Simulation summary

crystal	space group	case	method	remark	result
zinc-blende SiC	-	C-site Ni, charge state q = 0	HSE06 (partly with r2SCAN force constants) + T-matrix and Boltzmann transport	the same calculation in r2SCAN missed its lab check; may not be converged in the phonon mesh; from a small supercell, whose images affect the defect strongly	lattice thermal conductivity at 300 K (1e17 defects/cm³) 533 W/(m K); lattice thermal conductivity at 300 K (1e18 defects/cm³) 482 W/(m K); lattice thermal conductivity at 300 K (1e19 defects/cm³) 332 W/(m K); lattice thermal conductivity at 300 K (1e20 defects/cm³) 139 W/(m K)
GaSb	F-43m	Li interstitial at the (111) intrinsic stacking fault, charge state +1	DFT (r2SCAN)	not checked against measurements	segregation energy (on the lowest site in the fault, negative if bound, from the side of the polar fault on which the guest's energy is lower) -0.003 eV; segregation energy (on the lowest site near the fault, negative if bound, from the side of the polar fault on which the guest's energy is lower) -0.008 eV
an O vacancy with added H near the interface of SiO2 on the polar faces of 4H-SiC	-	0.9 Å into the amorphous SiO2 from interface 1, the Si face, (0001), of 4H-SiC against SiO2	HISS	one site in one model; not checked against measurements	binding energy (positive if bound) relative to a free H atom (charge +1 before and after) 4.12 eV; binding energy (positive if bound) relative to a free H atom (Fermi level at the VBM of 4H-SiC) 2.83 eV; binding energy (positive if bound) relative to a free H atom (Fermi level at mid-gap of 4H-SiC) 2.34 eV
β-Ga<sub>2</sub>O<sub>3</sub>	-	Ga-site Mg paired with an interstitial H atom, charge +1, spin 1/2, on the Ga site with 6 O at a mean 2.00 Å, about C1 symmetry, nucleus: Ga with 6 O at 1.93 to 2.11 Å, 2.11 Å from the atom with the most spin	PBEsol on HSE06 geometries	the isotropic part lacks core polarization	isotropic ⁶⁹Ga hyperfine coupling a -39.8 MHz; axial ⁶⁹Ga hyperfine coupling b (A∥ = a + 2b) -0.46 MHz
α-cristobalite SiO2(101) with 4.9 single silanols per nm²	-	etch step (*O)3Si(SH) + HF(g) → (*O)3SiF + H2S(g) (HF replacing SH), 1.63 nm² cell	transition-state theory on r2SCAN+rVV10	this method missed its lab check on barriers	log10 of the rate of crossing the barrier in s⁻¹ (from the gas at 1 Torr, per free site, 25 °C) -11.5; log10 of the rate of crossing the barrier in s⁻¹ (from the gas at 1 Torr, per free site, 250 °C) -5.4; log10 of the rate of crossing the barrier in s⁻¹ (from the gas at 1 Torr, per free site, 600 °C) -2.0; log10 of the rate constant of crossing the barrier in s⁻¹ (from the adsorbed state, 25 °C) -10.5; log10 of the rate constant of crossing the barrier in s⁻¹ (from the adsorbed state, 250 °C) -0.7; log10 of the rate constant of crossing the barrier in s⁻¹ (from the adsorbed state, 600 °C) 4.5
Cd	P6<sub>3</sub>/mmc	shear displacement of 1/3[2-1-10] across the (0001) slip plane	PBEsol on r2SCAN geometries	not checked against measurements; the true top may lie between two points	unstable stacking fault energy (also relaxed sideways) 73.3 mJ/m²
gaseous LaBr2⁻	-	singlet, anion of: lanthanum dibromide	PBE0-D3(BJ)//ωB97X-D3(BJ)	-	electronic energy of the triplet relative to the singlet 0.03 eV
otherwise pristine 2×1-reconstructed silicon (001) surface	-	band of the twist of SiH2 bonded to Ge and Si (one mode per cell) at the reacting site before the step SiH2* → SiH* + H* (bridging neighbouring atoms of two dimers in one row (Si and Ge)), A<sub>cell</sub> = 2.4 nm²	DFT (PBEsol)	not checked against measurements	infrared intensity (per cell, field normal to the surface) 0.1 km/mol
In_3 cluster on the clean m-HfO<sub>2</sub>(-111) surface	-	most stable isomer lying flat on the surface	r2SCAN+rVV10	-	shortest In-In distance within the cluster 2.90 Å; shortest distance to a surface O atom 2.26 Å; net Bader charge on the cluster 0.53 e; net Hirshfeld spin moment on the cluster 0.6 μB; adhesion energy against the free cluster frozen in this shape (positive if bound) 3.00 eV
bare Pnma-NiSi(010) (shortest cell edge along b)	-	surface Si atom (bonded to 4 Ni and Si, and to O of the adsorbate; 0.1 Å above the adsorbate-free surface's top heavy atom) beside adsorbed atomic O, θ = 0.89 nm⁻²	RPBE ΔSCF on r2SCAN+rVV10 geometries	its lab check passed, but had no case like this; the thin slab distorts; the surface is metastable, as it has a lower form; a bond of the surface opens	core-level Si 2p3/2 binding energy (from the Fermi level, calibrated to one measured line) 99.94 eV; core-level Si 2p3/2 binding-energy shift (relative to the substrate's own line) 0.26 eV
exchange reaction MoF<sub>6</sub>(g) + Al(C<sub>2</sub>H<sub>5</sub>)<sub>3</sub>(g) → Mo(C<sub>2</sub>H<sub>5</sub>)F<sub>5</sub>(g) + Al(C<sub>2</sub>H<sub>5</sub>)<sub>2</sub>F(g)	-	-	ωB97X-D3(BJ)	-	activation entropy at 298 K and 1 bar (from separated reactants, singlet path) -180.3 J/(mol K); zero-point contribution to the activation enthalpy (from separated reactants, singlet path) 6.6 kJ/mol
3C-SiC (space group F-43m) with 1.56% of the Si atoms replaced by As (7.6×10²⁰ cm⁻³)	-	neutral dopants arranged periodically, fixed undoped r2SCAN cell, without spin-orbit interaction	LAK on r2SCAN geometries	the same calculation in HSE06 missed its lab check	Fermi level above the valence band edge 2.511 eV; optical effective mass of the electrons 0.353 m_e; unscreened plasma energy 1.72 eV
hydrogenated amorphous silicon-carbon alloy (a-SiC:H) with 42 at.% H (model composition Si<sub>40</sub>C<sub>44</sub>H<sub>60</sub>)	-	one N2 molecule, site of lowest insertion energy in one supercell, nearest atom of the unperturbed glass 2.46 Å from its center, tightest contact N–H 2.40 Å	rev-vdW-DF2 on r2SCAN+rVV10 geometries	not checked against measurements; the glass is a bond-switching model	solution energy (from the free gas, negative if bound) -0.15 eV
SiO<sub>2</sub>/Si<sub>0.75</sub>Ge<sub>0.25</sub>(001) strained to Si	-	Si dangling bond (backed by two Si and one Ge, a model of the Pb1 centre) near the interface, 1.0 Å into the Si0.75Ge0.25 from interface 1, total charge 0, reaction: Si• + H2O → Si-OH + H	hybrid DFT (HSE06)	one path at one site in one model; the released atom ends up bonded, not free; not checked against measurements	energy of the initial state relative to the neutral dangling bond alone and H2O in the gas -0.12 eV; energy of the transition state relative to the neutral dangling bond alone and H2O in the gas 1.90 eV; energy of the final state relative to the neutral dangling bond alone and H2O in the gas -0.04 eV
aqueous-phase Ge–O bond cleavage by H2O in the Ge(OH)<sub>3</sub>-OSi(OH)<sub>3</sub> model cluster for the oxide of SiGe	-	model with 3 extra explicit waters, reacting associatively in pure water	r2SCAN-D4/SMD//B3LYP-D4	this method missed its lab check; the vibrations don't confirm a saddle	Gibbs energy of the fourth transition state relative to the separated reactants (Ge-O breaks, 25 °C) 32.5 kJ/mol
surface reaction CH<sub>3</sub>C(CH<sub>2</sub>)O_ads → CH<sub>3</sub>C(CH)O_ads + H_ads on single-crystal Ru(0001)	-	-	rev-vdW-DF2	-	C-H distance in the transition state (breaking bond) 1.59 Å; magnitude of the transition state's imaginary frequency (rigid slab) 827 cm-1; net Bader charge on the adsorbate in the transition state -0.60 e; zero-point correction to the forward barrier -0.13 eV
α-Al2O3	R-3c	N on O's site next to N on O's site, in its lowest form at each charge	DFT (r2SCAN)	the supercell may bias an open shell's anisotropy; not checked against measurements	lowest principal value of the elastic dipole (positive if it expands the crystal) (charge +1, Fermi level at the valence band top) 1.0 eV; middle principal value of the elastic dipole (positive if it expands the crystal) (charge +1, Fermi level at the valence band top) 8.7 eV; highest principal value of the elastic dipole (positive if it expands the crystal) (charge +1, Fermi level at the valence band top) 17.2 eV
amorphous Si<sub>3</sub>N<sub>4</sub>, surface groups: 4.3 NH<sub>2</sub>/nm² + 4.3 NH/nm²	-	reaction N-H* + SnCl4 → N-SnCl3* + HCl, 1.16 nm² surface unit cell, gas-phase pressure of 10 Pa	transition-state theory on ωB97M-V//r2SCAN+rVV10	r2SCAN+rVV10 missed its lab check on sticking probabilities; its edge-sharing tetrahedra may be unusually reactive; one patch of a glass that a learned potential made; the saddle may be that of another motion; the slab has a lower form	log10 of the net rate per site in s⁻¹, ignoring competing reactions (150 °C) 3.8; log10 of the net rate per site in s⁻¹, ignoring competing reactions (250 °C) 4.1; log10 of the net rate per site in s⁻¹, ignoring competing reactions (350 °C) 4.1; log10 of the net rate per site in s⁻¹, ignoring competing reactions (450 °C) 4.0
FeSi-type RuSi	P213	interstitial As	DFT (r2SCAN)	the guest may have taken a host atom's site	distance from the As atom to its nearest neighbour, Ru (charge +1) 2.40 Å
isolated neutral Cr–I atom pair	-	lowest-energy electronic solution found, head-on encounter, energy as E<sub>CM</sub>	scalar-relativistic PBE0	not checked against measurements	distance of closest approach (at 1000 eV) 0.616 Å; distance of closest approach (at 3000 eV) 0.4378 Å
Si-N bond scission by aqueous HF in Si(NH<sub>2</sub>)<sub>2</sub>F-NHSiH<sub>3</sub> (a model cluster for Si3N4)	-	6 additional explicit water molecules, 1 M etchant, associative mechanism	B3LYP-D4/C-PCM	this method missed its lab check; probably overstates the barrier, as another protonated group would leave first; ωB97M-V's Si-N barriers are far below those from measured etch rates	Gibbs energy rise at 25 °C (between the two points that set ωB97M-V's barrier) 57.2 kJ/mol
wurtzite GaN doped with 25% Gd on the cation sites	-	zero stress, single Ga<sub>36</sub>Gd<sub>12</sub>N<sub>48</sub> SQS, homogeneous polarization switching via the nonpolar h-BN-like phase	DFT (PBEsol)	the same calculation in r2SCAN+rVV10 missed its lab check; real films switch at far lower fields	intrinsic coercive field from the path's steepest slope (forward) 26.8 MV/cm; intrinsic coercive field from the path's steepest slope (backward) 25.3 MV/cm
wurtzite GaN with Y on 8.33% of the cation sites	-	(0001) film at +3% biaxial strain, one quasi-random Ga44Y4N48 cell	r2SCAN+rVV10	-	mean Born effective charge of Ga (perpendicular to c) 2.70 e; mean Born effective charge of Ga (along c) 2.79 e; mean Born effective charge of Y (perpendicular to c) 3.14 e; mean Born effective charge of Y (along c) 3.61 e; mean Born effective charge of N (perpendicular to c) -2.74 e; mean Born effective charge of N (along c) -2.86 e
W	Im-3m	Nb_W at the 1/2⟨111⟩ edge dislocation, dislocation with b = 1/2⟨111⟩ lying along ⟨112⟩ in the (110) slip plane, defect–image distance 7.7 Å along the line	r2SCAN on PBEsol geometries	this method missed its lab check	binding energy to the dislocation (positive if they attract) 0.55 eV